DFT results

Calculations on an Y–Mg defect pair (YAl–MgAl) in wurtzite AlN (space group P63mc, no. 186) (charge 0, spin 1/2, about Cs symmetry, nucleus: N with 3 Al at 1.85 to 1.88 Å and 1 Y at 2.14 Å, 3.7 Å from the atom with the most spin, mean of 2 alike) with r2SCAN on HSE06 geometries yield a CQ(¹⁴N) of -0.99 MHz and a spin density integrated over the atom's Voronoi cell of 0.032 electrons.